DFT results

r2SCAN run on Ta2AlC (tantalum aluminum carbide) (P63/mmc, hexagonal), N bound to the Al vacancy, N with 3 Al and 2 Ta neighbors finished: shortest nitrogen-aluminum distance = 1.93 Å, shortest nitrogen-tantalum distance = 2.11 Å, separation between N and the nearest non-vacant Al site of the ideal lattice = 1.78 Å, distance from N to the nearest Al vacancy = 3.6 Å